Simulation summary

When Au7 Pt3 in Amm2 is calculated with optPBE-vdW, the density of electronic states g(E) within roughly 0.2 eV on either side of the Fermi level is 0.475 states/eV per atom.